cubic AgTlVF6 (F-43m, No. 216), v_Tl^{0}, 36-atom simulation cell by DFT-PBEsol -> near-Fermi-level density of states (DOS, window half-width ≈ 0.4 eV) 0.481 states/eV per atom, spin polarisation near the Fermi level 98.16 %, total spin moment per cell 3 μ_B, highest spin magnetic moment among all atomic sites 0.597 μ_B